With r2SCAN, we obtain for a Ni substitutional on Si (NiSi) in orthorhombic magnesium silicon nitride (1 out of 8) a unit cell dimension a of 5.306 angstrom, a lattice parameter b of 6.486 angstrom, a c of 4.988 angstrom, an average bond length at the dopant site (4 nearest neighbors) of 1.863 angstrom and an atomic volume change ΔΩ/Ω_0 of 1.196 %.
With HSE03, we obtain for YIrGa in Pnma a N(E) within ~0.4 eV of E_F of 0.518 states/eV per atom.
With LDA, we obtain for a freestanding sheet of AlPSSi in P3m1 (1 monolayer) an electron effective mass of 0.87 m_e.
With rMS-RPBEl, we obtain for Sb substituting for Ta in TaMoN in P4/nmm (1 in 8) a N(E) within ~0.4 eV of E_F of 0.283 states/eV per atom.
With HSE06, we obtain for a (0 0 1)-oriented surface of Ca3CrN3 in Cmcm (slab thickness = 12.5 Å) a calculated band gap of 1.14 eV.
Calculations on BaF6Os in R-3 with AM05 yield a calculated band gap of 0.00 eV.
Calculations on Hf2Se6Sn in C2/m with optB88-vdW yield an atomic volume of 26.6 Å3/atom.
Calculations on Ag substituting for Mg in Mg2Pt6B in Fm-3m (1 in 8) with PBEsol yield a N(E) within ~0.4 eV of E_F of 0.530 states/eV per atom.
Calculations on a Ba substitutional on Sr (BaSr) in strontium orthostannate (Sr2SnO4) in P42/ncm (1 out of 8) with optB86b-vdW (remark: doubtful: it includes the strain energy of another functional's geometry) yield a substitution energy of 0.18 eV.
Calculations on a (0 1 0)-oriented surface of AlGaS2Se in Cm (slab thickness = 7.5 Å) with WC (remark: doubtful: it includes the strain energy of another functional's geometry) yield a surface formation energy of 0.42 J/m^2.
Calculations on AgPdS4 in P2/c with r2SCAN yield a unit cell dimension a of 7.901 angstrom, a lattice parameter b of 4.054 angstrom, a c of 8.608 angstrom, a calculated density of 4.748 g/cm^3, an avg. NN distance r_NN of 2.179 angstrom and a conventional unit-cell parameter β of 119.6 deg.
With TM, we obtain for the (001) surface of Ge2Si3 in C2/c (9.3 Å film, hydrogen-capped) an ionization potential of 4.83 eV.
Calculations on a neutral Se-site vacancy (VSe) (site 4 of 5) in a sheet of Ga6SSe5 (36-atom host supercell) with r²SCAN+D3(BJ)-ATM yield an electron affinity (EA) of 4.61 eV.
Calculations on Be7Cu8Fe in I4/mmm (small pair separation) with r2SCAN yield a N(E) within ~0.4 eV of E_F of 0.299 states/eV per atom, a spin polarization ratio near the Fermi energy of -20.33 %, a net magnetic moment of the simulation cell (spin only) of 5.466 Bohr magnetons and a maximum spin magnetic moment on a single atom of 2.826 Bohr magnetons.
With PBEsol, we obtain for Ag substituting for Rh (next to 1 Co and 6 La) in La6Rh2CoPt in R3 (1 in 8) a substitution energy of 1.42 eV.
Calculations on InPd in Pm-3m with PBEsol yield a N(E) within ~0.4 eV of E_F of 0.346 states/eV per atom.